At the r2SCAN meta-GGA level, the (Ti_Mg + v_Mg) complex in magnesia (charge 0, atom: Ti with 6 O at 1.89 to 2.12 Å, part of the defect) shows a QTAIM atomic charge of Ti in the ground state of 2.25 e. At the r2SCAN on r2SCAN+rVV10 geometries level, a Ti atom (in Cl3Ti; bonded to 3 Cl, and to 3 O of the surface) of the adsorbed product of the step O-H* + TiCl4 → O-TiCl3* + HCl on hydroxylated β-Ga2O3(010), with 5.8 terminal OH and 5.8 bridging OH per nm² (coverage 0.73 per nm²) (remark: the product may have lower forms; less sure, as electrons probably drifted into a level that the hole pulls down) shows an atoms-in-molecules (AIM) charge on Ti with the core vacancy present and its charge counted of 1.93 e and a core-hole-induced increase in the adsorbate's Bader electron count (overestimates CT) of 0.63. According to r2SCAN on r2SCAN+rVV10 geometries, a surface Ti atom (bonded to 5 O, and to O of the adsorbate; 0.9 Å below the adsorbate-free surface's top heavy atom; one of 2 alike) beside intact adsorbed W(CO)6 on clean anatase TiO2(101) surface (surface coverage 0.86 nm⁻²) has an atoms-in-molecules (AIM) charge on Ti in the ground state of 2.27 e. At the r2SCAN on r2SCAN+rVV10 geometries level, a surface Ti atom (bonded to 5 N, and to F of the adsorbate; 0.1 Å below the adsorbate-free surface's top heavy atom; one of 2 alike) beside intact adsorbed CH2F2 on bare TiN(100) (coverage 0.86 per nm²) shows an atoms-in-molecules (AIM) charge on Ti in the ground state of 1.83 e and an atoms-in-molecules (AIM) charge on Ti with the core vacancy present and its charge counted of 1.46 e. According to r2SCAN meta-GGA, Ti_Mo in Mo3Al (Pm-3n) has a net Bader charge of titanium of 1.14 e, an atomic magnetic moment of titanium of 0 μ_B, a relaxation volume of 0.7 Å³, a shortest titanium-molybdenum distance of 2.47 Å and a shortest titanium-aluminum distance of 2.76 Å. According to r2SCAN on r2SCAN+rVV10 geometries, a Ti atom (in C9H21O3Ti; bonded to 3 O, and to 2 O and Zn of the surface) of the adsorbed product of the step Ti(OiPr)4 → Ti(OiPr)3* + OiPr* on bare w-ZnO(10-10) (surface coverage 0.75 nm⁻²) (remark: the product may have lower forms; less sure, as electrons probably drifted into a level that the hole pulls down) has an atoms-in-molecules (AIM) charge on Ti with the core vacancy present and its charge counted of 2.00 e and a core-hole-induced increase in the adsorbate's Bader electron count (overestimates CT) of 0.64. At the r2SCAN meta-GGA level, a Ti atom (bonded to 5 N at 2.05 to 2.16 Å; 2.2 Å from the defect's centre; 4.3 Å into the electrode from the electrode's other outer plane) at an N vacancy (4.3 Å into the electrode from the electrode's outer plane) in a stack of amorphous Al2O3 between TiN(001) electrodes with 5.2 more O per nm² (remark: one small model of the interface; the stack has a lower, rebuilt form) shows a titanium net charge from Bader partitioning of the ground-state density of 1.54 e.